Calculated properties

Rb4CuAuP2 (C2/m) by r2SCAN+rVV10 => electrons per atom (filled shells, P 3p) 4.6, band centre from the valence band top (filled shells, P 3p) -1.71 eV
AgZr2Sc2 (#139) by DFT (r2SCAN) => electrons per atom (filled shells, Sc 3d) 1.8, band centre from the Fermi level (filled shells, Sc 3d) -1.03 eV, electrons per atom (filled shells, Zr 4d) 3.2, band centre from the Fermi level (filled shells, Zr 4d) -1.19 eV, electrons per atom (filled shells, Ag 4d) 9.8, band centre from the Fermi level (filled shells, Ag 4d) -5.20 eV
ZrHfBa2O6 (#225) by DFT (r2SCAN) => electrons per atom (filled shells, O 2p) 5.1, band centre from the valence band top (filled shells, O 2p) -1.69 eV
C14H10Cl2N2 (#14) by r2SCAN+rVV10 => electrons per atom (filled shells, Cl 3p) 5.1, band centre from the valence band top (filled shells, Cl 3p) -3.54 eV